Simulation summary

Within HSEsol, K2AgAs (space group Cmcm, orthorhombic) is found to have a theoretical minimum direct energy gap of 1.88 eV, a volumetric mass density of 3.71 g cm⁻³ and an E_hull (compound itself excluded from the hull) of -37 meV per atom.
LuZrAs (space group I4/mmm, tetragonal) was studied in r2SCAN meta-GGA, where its mean atomic volume equals 21.1 Å^3/atom.
Within r2SCAN+U, LuMgV2O6 (space group Pc, monoclinic) is found to have a mean atomic volume of 10.2 Å^3/atom.
Within r2SCAN meta-GGA, Na4Bi2HgO8 (space group P-1) is found to have a formation energy of -1.27 eV per atom.
InAlP2 (space group I-42d, tetragonal) was studied in HSEsol, where its mean atomic volume equals 22.4 Å^3/atom.
Within r2SCAN+rVV10, TlBrO3 (space group R3m) is found to have a magnetic moment of 0.00 μB/atom.
Li2MgSiSe4 (space group P21/c) was studied in r2SCAN+rVV10, where its mean atomic volume equals 24.1 Å^3/atom.
Within r2SCAN meta-GGA, W5Si3-type Cr5Si3 (spin-paired calculation) is found to have a formation energy of -0.13 eV per atom. Experimentally, Cr5Si3 (I4/mcm) has a formation enthalpy of -270 kJ/mol.
CsGaF4 (space group I41/amd) was studied in HSE06 hybrid DFT, where its theoretical minimum direct energy gap equals 8.26 eV, its volumetric mass density equals 3.14 g cm⁻³ and its E_hull (compound itself excluded from the hull) equals 40 meV per atom.
Within r2SCAN+U, LiMn2F7 (space group C2/c, monoclinic) is found to have a volumetric mass density of 3.63 g cm⁻³ and an E_hull (compound itself excluded from the hull) of 13 meV per atom.
Within r2SCAN+rVV10, Zr2I3Br (space group P21/m, monoclinic) is found to have a mean atomic volume of 30.6 Å^3/atom.
Within r2SCAN meta-GGA, Pb2O3 (space group P6322) is found to have a magnetic moment of 0.00 μB/atom.
Within r2SCAN meta-GGA, PaRhAs (space group P63/mmc, hexagonal) is found to have a highest magnetic moment on any atom of 0.76 μ_B, a magnetization of 0.19 T, a magnitude of the spin polarisation P at the Fermi energy of 74 % and an energy of the lowest non-ferromagnetic order relative to the ferromagnetic state of 6 meV per magnetic atom.
ZrPdAuZn (space group P4/nmm, tetragonal) was studied in DFT (PBE), where its mean atomic volume equals 17.4 Å^3/atom.
EuOS (space group Cmce, orthorhombic) was studied in the free ion's multiplets, where its 300 K effective moment of the f-block ion in the free-ion limit equals 3.1 μ_B.
BaMgPt2Ag2 (space group Cmmm, orthorhombic) was studied in r2SCAN meta-GGA, where its mean atomic volume equals 21.4 Å^3/atom.